First-principles data

Crystal & Space group & Case & Functional & Remark & Result \\
\hline
Si-terminated NiSi₂(111) slab with Mg substituted at one Si site 3.0 Å below the surface & - & - & rev-vdW-DF2 & this method missed its lab check on pure metals & reaction energy ΔE for host + Mg(s) → Mg-substituted host + Si(s) -0.45 eV; segregation energy E_seg with respect to the same type of site at a depth of 4.6 Å (negative if this site is favoured) -0.08 eV \\
the gas-phase reaction YCl3(thf) → YCl3 + THF & - & thf: tetrahydrofuran & CCSD(T)//PBE0-D3(BJ) & not checked against measurements & bond-breaking enthalpy at 298 K 156.7 kJ/mol \\
breithauptite (NiSb) & P63/mmc & r2SCAN structure & LAK & - & a-axis ρ₀λ figure of merit in the constant-mean-free-path approximation 10.4 ×10⁻¹⁶ Ω m²; c-axis ρ₀λ figure of merit in the constant-mean-free-path approximation 10.8 ×10⁻¹⁶ Ω m²; resistivity times electron mean free path (same λ for all states, from the directional mean of the conductivity) 10.5 ×10⁻¹⁶ Ω m² \\
cobalt disilicide & Fm3̄m & freestanding (110) thin film (t = 1.13 nm), 6 atomic layers, with 5 O atoms/nm² adsorbed in an ordered layer on the top face & r2SCAN & - & O height above the topmost atom of the film 1.07 Å; closest contact distance from adsorbed oxygen to any silicon atom 1.69 Å \\
gaseous Pt(CO)2 & - & name: dicarbonylplatinum & CCSD(T)//ωB97X-D3(BJ) & - & first adiabatic ionization energy 9.09 eV \\
hydroxylated (001) face of monoclinic-phase HfO₂ bearing 7.6 bridging OH groups per square nanometer & - & surface Hf atom (bonded to 6 O, and to N of the adsorbate; 1.0 Å below the adsorbate-free surface's top heavy atom) beside the adsorbed product of the step O-H* + Sn(NMe2)4 → O-Sn(NMe2)3* + HNMe2, coverage 0.95 per nm² & r2SCAN+rVV10 & the product may have lower forms & shortest Hf-O bond distance 2.00 Å; Hf-O bond length (max) 2.40 Å; Hf–N bond length to the adsorbate 2.48 Å \\
bare molybdenum(110) & - & reaction SiH2(NEt2)2 → C8H21N2Si* + H* (by C-H scission; SiH2(NEt2)2 = bis(diethylamino)silane) at a full inhibitor layer of butanethiol (bound by BuSH → C4H9S* + ½ H2; 5.9 per nm²), less one molecule per cell,, 1.54 nm² cell & optB88-vdW//r2SCAN+rVV10 & not checked against measurements & reaction energy from the separated reactants to the adsorbed products 0.03 eV \\
Si(110) with H termination away from the reaction site & - & reaction SiH3CH3(g) → SiH3* + CH3* (dissociative adsorption) at two bonded surface atoms (bare Si and bare Si), 1.25 nm² cell & HSE06-D3(BJ)//r2SCAN+rVV10 & r2SCAN+rVV10 missed its lab check on barriers & transition-state energy relative to the adsorbed state 1.29 eV; TS energy vs. separated reactants 0.67 eV; reverse activation energy 3.13 eV; energetic span δE, max(Ej − Ei) with state j after state i 1.29 eV \\
dissociation of an isolated SO₂Cl₂ molecule into SOCl₂ and O⁻ upon capture of a free electron & - & - & CCSD(T)//ωB97X-D3(BJ) & not checked against measurements & minimum energy thermochemically required for the reaction at 0 K 2.60 eV \\
InGaZnO₄ (amorphous, quench rate = 270 K/ps) & - & In atom (with a share of the trapped electrons; neighbours O at 2.16, 2.19, 2.19, 2.25 and 2.55 Å; nearest metal Zn at 2.63 Å; 2.0 Å from the defect) at an O vacancy (charge 0; the missing O was bonded to 1 In, 1 Ga and 2 Zn; nearest metals Zn at 1.8 Å, Ga at 1.9 Å, In at 2.0 Å, Zn at 2.5 Å and Zn at 3.7 Å) & HSE06 ΔSCF on r2SCAN geometries & not checked against measurements; a learned potential made the glass & ΔBE(In 3d) relative to the In mean in the defect-free film -0.42 eV \\
BN & F-43m & vacancy of B next to interstitial H, charge -2, atom: N with 1 H at 1.05 Å and 3 B at 1.54 Å, 1.1 Å from the defect & PBEsol ΔSCF on r2SCAN geometries & such values missed their lab check & change in nitrogen 1s binding energy from its perfect-crystal value -1.36 eV \\
amorphous SiO₂ with a surface OH concentration of 4.1 × 10¹⁴ cm⁻² & - & etch step (*O)3SiF + H2O(g) + H2O(g) → (*O)2SiF(OH) + *OH + H2O(g) (H2O breaking the Si-O back bond, with a second H2O as the proton's relay), at the Si that starts bonded to F at 1.58, O at 1.60, O at 1.61 and O at 1.63 Å, whose 1.61 Å bond breaks, 1.45 nm² cell & HSE06-D3(BJ)//r2SCAN+rVV10 with a ωB97M-V cluster correction & not checked against measurements; one patch of a glass that a learned potential made; one site of one small amorphous model; other bonds change too; the reference surface relaxed to a lower form; the surface is metastable, as it has a lower form & reaction energy from separated reactants to separated products -1.31 eV; final-state energy relative to the separated reactants (products still adsorbed) -1.79 eV; energy required to desorb the volatile reaction product 0.48 eV \\
wurtzite CoO(0001) with 5.7 bridging OH per nm² (a model of native cobalt oxide) & - & reaction [C2H3O2]* + HfCl4 → Cl* + [C2H3O2]HfCl3* at a full inhibitor layer of acetic acid (bound by AcOH + OH* → C2H3O2* + H2O; 5.7 per nm²), less one molecule per cell,, 1.40 nm² cell & optB88-vdW//r2SCAN+rVV10 & not checked against measurements; other bonds change too; this method nearly closes the oxide's gap & reaction energy from the separated reactants to the adsorbed products -1.54 eV \\
second transition state in the aqueous oxidation of the Ge-H bond of GeH(SiH3)F-H (a cluster model of SiGe) by HO2⁻ & - & 3 further explicit waters, etchant at 1 mol/L, multistep oxidation; at this point: H-O forms, Ge-H breaks, O-O breaks and H transfer & ωB97M-V/SMD//B3LYP-D4 & probably too high, as this functional overestimates saddles with a long O-O bond & Wiberg bond index (WBI) for the Ge-H bond to the departing group 0.54; intrinsic atomic orbital partial charge on the central germanium atom 0.84 e; leaving H atom charge (IAO) -0.09 e \\
reaction cyclo[CH(SiCl)CHCHCHCH]* → (Cp)* + SiCl* on Ni/Si-terminated NiSi(010) (axes b < a < c) & - & - & RPBE//rev-vdW-DF2 & not checked against measurements & reaction energy E_rxn, non-interacting separate adsorbates -0.43 eV \\
gas-phase dissociative electron attachment e⁻ + IrCp(N2) → Ir(N2)⁻ + Cp & - & - & ωB97M-V//ωB97X-D3(BJ) & not checked against measurements; far from the other functionals; a ground state's spin is unsure & minimum energy thermochemically required for the reaction at 0 K 2.71 eV \\
gaseous SiMeCl2 & - & name: dichloro(methyl)silicon & B2GP-PLYP-D3(BJ)//ωB97X-D3(BJ) & not checked against measurements & ionization energy without geometry relaxation 8.44 eV; first adiabatic ionization energy 7.23 eV; vertical EA 1.22 eV; first VDE of the corresponding monoanion 2.88 eV \\
amorphous Al2O3 on amorphous SiO2 & - & Al atom (bonded to 4 O at 1.70 to 1.85 Å; 2.9 Å from the defect's centre; 3.1 Å into the amorphous Al2O3 from the interface) at an O vacancy with added H (charge +3; 1.9 Å into the amorphous Al2O3 from the interface) in a stack & HSE06 ΔSCF & atoms' shifts narrowly missed their lab check; one small model of the interface; includes a wider rearrangement of the stack; atoms move off their sites; the passivant doesn't stay bonded at the defect; the frozen core made Al's shifts 12% off in test molecules & Al 2p chemical shift from the average binding energy in the bulk-like region of the amorphous Al₂O₃ in the absence of the defect 0.92 eV \\
amorphous Si3N4 with 4.3 NH2 and 4.3 NH per nm², carrying the product of Ru(chd)(CO)3 → Ru(chd)(CO)2* + CO & - & H2 adsorbed, 1.16 nm² cell & optB88-vdW//r2SCAN+rVV10 & not checked against measurements; one patch of a glass that a learned potential made; the slab has a lower form & molecular ΔE_ads (negative for binding) -0.22 eV \\
a free-standing (100) film of 4 cation layers cut from body-centred tetragonal (P42/mnm) AlN & - & indexed on a 5.3 × 5.3 × 3.1 Å cell, bare & r2SCAN+rVV10 & not checked against measurements; the k-mesh can miss a band edge & ionisation energy (mean of both faces) 5.80 eV; E_vac − E_CBM averaged over both faces 2.16 eV; theoretical band gap (counting any surface states) 3.64 eV \\
gaseous BCl2(NMe2) & - & name: dichloro(dimethylamino)borane & ωB97M-V//ωB97X-D3(BJ) & not checked against measurements; the ion is at best metastable; a dipole-bound anion wouldn't show in this basis & adiabatic electron affinity (EA_a) -0.69 eV \\
bare ruthenium(0001) & - & reaction Ru(tmm)(CO)3 → C7H5O3Ru* + H* (by C-H scission; Ru(tmm)(CO)3 = tricarbonyl(trimethylenemethane)ruthenium) at a full inhibitor layer of HCOOH (bound by HCOOH → CHO2* + ½ H2; 7.6 per nm²), 1.57 nm² cell & rev-vdW-DF2//r2SCAN+rVV10 & not checked against measurements; a higher saddle may lie on the way; an unconfirmed saddle; the inhibitors move aside, over an unknown barrier & apparent activation energy relative to the separated reactants 2.70 eV; ΔE‡ (from the adsorbed state) 3.20 eV; transition-state energy difference between the inhibited and uninhibited surfaces (inhibited − uninhibited, each at its best site) 5.74 eV \\
bare tungsten(110) & - & inhibitor layer of trimethoxy(phenyl)silane (bound by SiPh(OMe)3 → SiC9H13O3* + ½ H2), 1.48 nm² cell & rev-vdW-DF2//r2SCAN+rVV10 & r2SCAN+rVV10 missed its lab check on layers' densities and losses & stepwise reaction energy per added molecule for a coverage increase from 0 to 0.7 molecules/nm² -3.36 eV \\
single gas-phase pair of neutral B and P atoms & - & lowest electronic state found, relative to the separate atoms & scalar-relativistic MP2 & not checked against measurements & pair potential V(r) at r = 0.35 Å 587.0 eV; pair potential V(r) at r = 0.4 Å 418.7 eV; pair potential V(r) at r = 0.45 Å 304.3 eV; pair potential V(r) at r = 0.5 Å 225.5 eV; pair potential V(r) at r = 0.6 Å 131.4 eV; pair potential V(r) at r = 0.7 Å 82.13 eV \\
gas-phase reaction NbH3Cp2 → NbHCp2 + H2 & - & - & a collision-limit estimate on CCSD(T)//PBE0-D3(BJ) with Lindemann falloff & not checked against measurements; the products need a change of spin & log10 of an upper bound on the rate constant in s⁻¹ at 300 °C, in 100 Pa of N₂ 6.4 \\
the reaction Ti(N(CH3)2)2Cp(NH)* + H* → Ti(N(CH3)2)Cp(NH)* + HN(CH3)2* on N/Ti-terminated TiN(100) & - & - & rev-vdW-DF2 & - & length of the breaking Ti-N bond in the transition state 3.01 Å; forming N-H bond distance at the TS 1.73 Å; modulus of the imaginary harmonic frequency of the transition structure on a rigid slab 77 cm-1; q_ads(TS), net Bader charge -0.55 e; ΔE_ZPE‡ for the forward reaction 0.12 eV \\
metallic rhodium & Fm3̄m & S–vacancy complex, S next to 8 Rh, including the vacancy's formation, S taken from H2S with release of H2 & r2SCAN+rVV10 on rescaled r2SCAN geometries & not checked against measurements & dissolution energy neglecting zero-point vibrations 1.06 eV; solution energy including r2SCAN zero-point energy 0.96 eV \\
HfZrO4 & Pc & interstitial O, an ordered alloy, in its lowest form at each charge & r2SCAN & not checked against measurements & P_min (q = 0), lowest principal value of the elastic dipole tensor Pij (P > 0 for expansion) 0.8 eV; P2 (q = 0), elastic dipole tensor eigenvalue with P1 ≤ P2 ≤ P3 (positive for expansion) 8.8 eV; largest principal value of the elastic dipole tensor in charge state 0 (positive for lattice expansion) 15.5 eV \\
4H-carborundum & - & nickel on the silicon site (NiSi), on the hexagonal site of Si, net spin 3 μB at charge -1 and 2 μB at charge -2 & r2SCAN & such energies were too low in their lab check & vertical optical emission energy, conduction band to defect, charge -1 before capture 0.22 eV; vertical electron photoionization energy of the defect in charge state -2 0.73 eV; vertical transition energy for radiative hole capture, initial charge state -2 1.88 eV; E_abs for hole photoemission to the valence band from q = -1 (vertical) 2.39 eV \\
polar orthorhombic (Pca21) Hf0.5Zr0.5O2 with Mg on 3.12% of the cation sites and compensating vacancies on 1.56% of the O sites & - & (001) film at -2% biaxial strain, one quasi-random Zr16Hf15MgO63 cell, lowest unconstrained path found for polarization reversal in 32 formula units & PBEsol & not checked against measurements; the path passes a structure below both polar states & switching barrier Eb 28.3 meV per formula unit \\
product complex of the vapor-phase ligand redistribution RhF₆ + Al(CH₃)₂Cl → RhClF₅ + Al(CH₃)₂F & - & quartet & ωB97X-D3(BJ) & - & rhodium–fluorine distance for the bond that the reaction cleaves 3.92 Å; MBO of the Rh–F bond that breaks in the reaction 0.00; aluminum–chlorine distance for the bond that the reaction cleaves 4.76 Å; MBO of the Al–Cl bond that breaks in the reaction 0.00; d(Rh–Cl) for the bond formed by the reaction 2.16 Å; Mayer bond order for the rhodium–chlorine bond established in the course of the reaction 1.19 \\
amorphous indium-zinc oxide (1:2 In:Zn) & - & O atom (bonded to 1 In and 3 Zn at 1.95 to 2.27 Å) (the lower in coupling of 2 such), defect-free, quenched sample 2 & r2SCAN with semicore states & such values missed their lab check; a learned potential made the glass & ¹⁷O quadrupolar coupling constant C_Q -2.35 MHz \\